Calculated properties

crystal, symmetry, system, functional, result, experiment
BN, P63/mmc, +1.2% biaxial strain in the (0001) plane, rVV10, cell parameter a 2.546 Å; crystallographic density D_x 2.190 g/cm^3; mean distance to the closest neighbouring atom 1.470 Å; shortest B–neighbor distance in the first coordination shell 1.470 Å; largest B–ligand distance in the first coordination shell 1.470 Å; ε_zz (z normal to the (0001) plane) 0.197 %, "unstrained BN (h-BN, P63/mmc): density = 2.27 g/cm³; unstrained BN (hexagonal, P63/mmc): a = 2.5, c = 6.65 Å"
CsAuSe, "Cmcm, No. 63", "+2.25% biaxial strain in (001), no Poisson relaxation", PBE0@PBE, theoretical band-gap energy 3.2 eV, -